chalcopyrite copper gallium disulfide (I4̄2d) by GGA-PBEsol => mh* (harmonic average over directions) 0.281 mₑ [lab value: hole mass = 0.69 m_e (chalcopyrite)]
trigonal CdMgZn₂S₄ (P3m1) by GGA-PBEsol => mh* (harmonic average over directions) 0.513 mₑ
cubic barium titanium oxide by PBEsol+SOC (remark: doubtful) => mh* (harmonic average over directions) 1.159 mₑ
orthorhombic In₂AlGaAs₂P₂ (Pmm2), superlattice, 2/2 stacking by GGA-PBEsol => mh* (harmonic average over directions) 0.130 mₑ
CdZnSeS (Pmm2), 3 + 3 superlattice by GGA-PBEsol => mh* (harmonic average over directions) 0.269 mₑ
rhombohedral NaLiTaNbO₆ (R3), superlattice, 1/1 stacking by MS2 => mh* (harmonic average over directions) 2.843 mₑ
Na2MgGeO4 (C2/m) by revPBE+D3(BJ) (remark: doubtful) => mh* (harmonic average over directions) 1.165 mₑ
Al2SbAs (P-4m2), 1 + 1 superlattice by mBJ => mh* (harmonic average over directions) 0.255 mₑ
CsLu2CAs (P4mm) by GGA-PBEsol (remark: doubtful) => mh* (harmonic average over directions) 0.605 mₑ
tetragonal ZnGeAsP (P4̄), superlattice, 2/2 stacking by r²SCAN => mh* (harmonic average over directions) 0.163 mₑ
SbAsSSeI2 (Pm), 1 + 1 superlattice by DFT-LDA => mh* (harmonic average over directions) 0.959 mₑ
MgCd3Se2S2 (Cmm2), 1 + 1 superlattice by WC => mh* (harmonic average over directions) 0.314 mₑ